Calculated properties

Within r2SCAN+rVV10, the band of the rock of GeH3 bonded to Ge (4 modes per cell) at the reacting site after the step Ge2H6(g) → GeH3* + GeH3* (at neighbouring atoms of two dimers in one row (bare Ge and bare Ge)) on otherwise H-covered Si(001)-2×1 (2.4 nm² cell) (remark: not checked against measurements; the product may have lower forms) is found to have an infrared intensity (per cell, field normal to the surface) of 1.9 km/mol.
Within DD-RSH-CAM, an Ag_Zr center in HfZrO₄ (hafnium zirconate) in Cmmm, #65 is found to have a zero phonon line (electron capture at charge -2) of 3.35 eV, a relaxation energy (electron capture at charge -2) of 1.09 eV, a mean phonon energy (electron capture at charge -2) of 75 meV, a lower bound on the Huang Rhys factor (electron capture at charge -2) of 14.5, a classical barrier to nonradiative capture (electron capture at charge -2) of 1.16 eV and an emission peak if radiative (electron capture at charge -2) of 2.25 eV.
Within RPBE on r2SCAN geometries, one impact of a neutral 25 eV Xe atom on a-SiO₂ bearing 4.1 Si–CH₃ groups per nm² (incident along the normal, on a line that passes 0.98 Å from H 1.2 Å above the top and 1.54 Å from H 1.4 Å above the top, slab at 0 K) (remark: not checked against measurements; a longer run might end differently; one trajectory, not a mean; a learned potential made the glass) is found to have a lasting energy change (of the relaxed slab holding the Xe and whatever left it, at rest, over the untouched slab and the free projectile) of 1.84 eV.
An O atom (neighbours Ga at 1.81 Å (which has 4 O), Zn at 1.95 Å (4 O), In at 2.05 Å (5 O)) in amorphous In-Ga-Zn oxide (In:Ga:Zn = 1:1:2) (defect-free, quenched sample 6, 1 eV broadening, energy scale calibrated to ZnO's measured peak) was studied in r2SCAN with half a core hole (remark: such values missed their lab check; a learned potential made the glass), where its onset of the O K-edge absorption (where the cross-section reaches 0.25 Mb) equals 531.76 eV, its centroid of the O K-edge absorption (over 528 to 548 eV) equals 539.32 eV, its peak energy of the O K-edge absorption (1st of 3 peaks) equals 533.2 eV, its peak energy of the O K-edge absorption (2nd of 3 peaks) equals 537.7 eV and its peak energy of the O K-edge absorption (3rd of 3 peaks) equals 540.0 eV.
Within B3LYP-D4/C-PCM with no outer waters, aqueous [Cu(C6H6NO6)(H2O)2]⁻ (octahedral, doublet, ligand bound by 1 amine N and 3 carboxyl O; ligand, in any protonation state: nitrilotriacetate) is found to have a O-H bond length of the most positive H of 0.972 Å, a zero-point energy of 469.5 kJ/mol and a coordination number of Cu of 6.
Within HSE06 on r2SCAN geometries, bulk GaP (F-43m) in which 3.12% of the gallium sites are occupied by tin (impurity density 7.7×10²⁰ cm⁻³) (neutral dopants arranged periodically, fixed undoped r2SCAN cell, without spin-orbit interaction) (remark: this method missed its lab check; the sampled k-points may miss some valleys) is found to have an optical effective mass (undoped host with as many electrons in jellium) of 0.418 m_e and a unscreened plasma energy (undoped host with as many electrons in jellium) of 1.60 eV.
Within RPBE//rev-vdW-DF2, CCHCHCHCHC on the (111) surface of iridium precovered with 3.9 nitrogen atoms per nm² (surface cell area 1.03 nm²) (remark: the same calculation in rev-vdW-DF2 missed its lab check on clean surfaces; the layer rearranges into a higher form than its reference, and a lower one may exist) is found to have a formation energy (against CH4(g) and H2(g)) of 8.53 eV and a change in adsorption energy from the clean surface (positive if weaker) of 1.02 eV.
Within DD-r2SCAN, a nearest-neighbor Va_O–N_O pair in m-hafnium dioxide (at O sites with 3 Hf neighbors (average 2.08 Å) and 3 Hf neighbors (average 2.08 Å), spin moment 0 μB in the +3 charge state and 1 μB in the +2 charge state, with the +2 charge state in a metastable structure) (remark: one charge is never the lowest (negative U); the host also self-traps holes; such values missed their lab check) is found to have a vertical emission energy if radiative (hole capture at charge +2) of 2.87 eV and a vertical photoionization energy (hole release from charge +3) of 5.40 eV.
Within r²SCAN, a Zn atom (bonded to 4 O; 2.47 Å from the defect) at an O vacancy holding two H (charge +2; as one H on metal and a hydroxyl; the missing O was bonded to 4 Zn; nearest metals Zn at 1.9 Å, Zn at 2.0 Å, Zn at 2.4 Å, Zn at 2.7 Å and Zn at 3.5 Å) in gallium zinc oxide (amorphous, 1 Ga per 5 Zn) (remark: not checked against measurements; a learned potential made the glass; without the cell's charged background, about 0.2 eV higher per unit of positive charge; with the core hole its sign may differ) is found to have an initial-state Zn 1s binding-energy shift (relative to its element's mean in the defect-free film) of 0.61 eV and an initial-state Zn 1s binding-energy shift (relative to the same atom without the defect) of 0.11 eV.
A Ta_Si center in β-trisilicon tetranitride (charge -1, atom: Ta with 5 N at 1.95 to 2.67 Å, part of the defect) was studied in HSE06 ΔSCF on r2SCAN geometries (remark: such values missed their lab check, which had only other elements; the ground state's spin is unsure; the frozen core may make Ta's shifts 10 to 20% too large), where its core-level Ta 4f binding-energy shift (relative to Ta on Si's site at charge +1) equals -3.28 eV.
Within HSE, an Au_Ga center in zinc-blende gallium monoarsenide (lowest-energy configuration for each charge state) is found to have a change in formation energy at a hydrostatic volume change of -1.5% (charge -1, Fermi level at the valence band top) of 28 meV, a change in formation energy at a hydrostatic volume change of +1.5% (charge -1, Fermi level at the valence band top) of -28 meV, a change in formation energy at -2% biaxial strain in the (001) plane in the most favourable orientation (charge -1, Fermi level at the valence band top) of -121 meV, a change in formation energy at +2% biaxial strain in the (001) plane in the most favourable orientation (charge -1, Fermi level at the valence band top) of -315 meV, a change in formation energy at -1% strain under uniaxial stress along [110] in the most favourable orientation (charge -1, Fermi level at the valence band top) of -96 meV and a change in formation energy at +1% strain under uniaxial stress along [110] in the most favourable orientation (charge -1, Fermi level at the valence band top) of -78 meV.
Within RPBE//r2SCAN+rVV10, the etch reaction LaCl3(s) + 3 H2O(g) → La(OH)3(g) + 3 HCl(g) of periodic bulk crystal of LaCl₃ in P63/m (remark: only r2SCAN+rVV10 has a lab check's verdict) is found to have an overall reaction energy per atom removed of 3.40 eV.
Within ωB97M-V/C-PCM//B3LYP-D4, the aqueous cleavage of the In-O bond of In(OH)₂(H₂O)-OGa(OH)₂(H₂O) (a cluster model of an oxide of In, Ga, Zn or Sn, such as IGZO or ITO) by H₃PO₄ (microsolvated by 3 extra waters, 1 mol/L etchant, metal binds the entering ligand first) (remark: this method missed its lab check; includes the metal's uptake of water; the metal may hold too few waters; forms with a further bridge, which can be much lower, were left out) is found to have a Gibbs energy of the first transition state relative to the separated reactants (In-O forms, 25 °C) of -81.3 kJ/mol, a Gibbs energy of the intermediate relative to the separated reactants (with the bond whole and a new group other than water on the metal, 25 °C) of -120.7 kJ/mol, a Gibbs energy of the second transition state relative to the separated reactants (In-O breaks, 25 °C) of -81.3 kJ/mol and a Gibbs energy of the product complex relative to the separated reactants (25 °C) of -113.7 kJ/mol.
The band of the Ga-O stretch of OH bonded to Ga and W (mixed with the antisymmetric W-F stretch of F bonded to W; Ga-F stretch of F bonded to Ga and W; one mode per cell) at the reacting site before the step O-H* + O-WF5* → (O)2WF4* + HF (earlier: WF6 binds at O-H and loses F as HF) on a-InGaZnO₄ surface at a coverage of 6.9 OH/nm² (cell area 1.2 nm²) was studied in rev-vdW-DF2 (remark: one small patch, and a learned potential made the glass), where its mean length of the stretching bonds equals 1.981 Å.
the reaction Ru(CH2CHCHCH2)(PhEt)(g) + 13 O2(g) → Ru(s) + 12 CO2(g) + 6 H2(g) + 2 H2O(g) (PhEt: ethylbenzene) was studied in CCSD(T) with measured sublimation enthalpies, where its reaction enthalpy at 298 K equals -55.59 eV.
Within PBEsol on HSE06 geometries, Cl on C's site next to interstitial N in 4H-SiC in P63mc (4H polytype, charge -1, spin 1/2, on the hexagonal site of C, about Cs symmetry, nucleus: C with 4 Si at 1.83 to 1.90 Å, 1.9 Å from the atom with the most spin, mean of 3 alike) is found to have an isotropic ¹³C hyperfine coupling a of 45.2 MHz, an axial ¹³C hyperfine coupling b (A∥ = a + 2b) of 3.96 MHz and a net spin on the atom (in its Voronoi cell) of 0.051 electrons.
A nearest-neighbor N_O–N_O pair in periclase (magnesium monoxide) (lowest-energy configuration for each charge state) was studied in r²SCAN (remark: the supercell may bias an open shell's anisotropy; not checked against measurements), where its lowest principal value of the elastic dipole (positive if it expands the crystal) (charge -1, Fermi level at the valence band top) equals 2.5 eV, its middle principal value of the elastic dipole (positive if it expands the crystal) (charge -1, Fermi level at the valence band top) equals 8.3 eV and its highest principal value of the elastic dipole (positive if it expands the crystal) (charge -1, Fermi level at the valence band top) equals 10.9 eV.
A Zn atom (bonded to 4 O; 2.91 Å from the defect) at interstitial H (charge -1; as H on metal; nearest metals In at 1.8 Å, Zn at 2.7 Å, In at 2.8 Å, Zn at 2.9 Å and Zn at 2.9 Å) in amorphous In-Zn oxide (In:Zn = 1:5) was studied in r²SCAN (remark: such values missed their lab check; a learned potential made the glass; usually not the lowest form at this charge; includes a lasting rearrangement of the glass), where its quadrupole coupling C_Q of ⁶⁷Zn equals 7.3 MHz and its field-gradient asymmetry η equals 0.41.
Within r2SCAN ΔSCF on r2SCAN+rVV10 geometries, an O atom (in C9H17N2O3Zr; bonded to H and O; accepting an H bond from O, donating an H bond to O) of the adsorbed product of the step O-Zr(C5H5)(NMe2)2* + O3 → O-Zr(C5H5)(NMe2)(NMeCH2-OOOH)* (earlier: ZrCp(NMe2)3 binds at O-H and loses NMe2 as HNMe2) on hydroxylated monoclinic ZrO₂(-111) surface (4.5 bridging OH/nm²) (coverage = 0.75/nm2) (remark: not checked against measurements; the product may have lower forms) is found to have an initial-state part of the O 1s shift (relative to O bonded to O in gaseous O3) of -1.14 eV.
An O atom (bonded to 1 In and 3 Zn; 3.79 Å from the defect) at two interstitial H from a split H2 (charge 0; as one H on metal and a hydroxyl; the metals nearest to either H are Zn at 1.8 Å, In at 2.0 Å, Zn at 2.5 Å, In at 2.6 Å and In at 2.6 Å) in amorphous In-Zn oxide (In:Zn = 2:1) was studied in r²SCAN (remark: such values missed their lab check; a learned potential made the glass), where its quadrupole coupling C_Q of ¹⁷O equals -2.41 MHz and its field-gradient asymmetry η equals 0.57.
Within RPBE on rescaled rev-vdW-DF2 geometries, subsurface interstitial N under the ferromagnetic Co(0001) surface (the most weakly bound atom of an adsorbed layer of 4.2 N atoms/nm² (2 per cell), with the others left on the surface, most stable site 2.15 to 4.3 Å deep) (remark: the same calculation in rev-vdW-DF2 missed its lab check on pure metals) is found to have an energy relative to N on the surface of 0.99 eV.
N-doped amorphous In-Zn-O (one N_O, In:Zn = 1:2) (O site, host bond lengths O–Zn 1.94 Å, O–In 2.17 Å, O–In 2.17 Å, O–Zn 2.32 Å, Fermi energy at the conduction-band edge, μ referenced to ½N₂ and ½O₂) was studied in HSE06 (relaxed in HSE06) (remark: a learned potential made the glass; not checked against measurements, and a related check on crystals missed; one site in one model; includes a lasting rearrangement of the glass), where its formation energy (charge +1) equals 5.66 eV and its formation energy (charge -1) equals 4.31 eV.
The etch step SF6(g) → 2 F (each on 2 Ni) + SF4 (on 2 Ni), where the SF4 is held only through its F, with no bond from its S to the surface (SF6 breaking its S-F bond) on Ni(100) at zero adsorbate coverage (0.96 nm² surface cell) was studied in r2SCAN+rVV10, where its F-S distance at the transition state (a bond that the reaction breaks) equals 1.73 Å and its lower bound on the transition state's imaginary frequency equals 432 cm-1.
V-substituted Ge (Fd-3m, dopant site fraction 3.12%, dopant density 1.4×10²¹ cm⁻³) (periodic charge-neutral doping, pristine r2SCAN lattice constants, SOC not included, using the L-valley conduction band edge) was studied in r²SCAN (remark: not checked against measurements), where its mean energy of the minority-spin V d level in the conduction band (above the valence band edge) equals 2.28 eV, its bottom of the minority-spin V d level in the conduction band (above the valence band edge) equals 1.16 eV, its top of the minority-spin V d level in the conduction band (above the valence band edge) equals 3.56 eV, its filling of the minority-spin V d level in the conduction band equals 0.0 % and its share on V of the minority-spin V d level in the conduction band equals 36 %.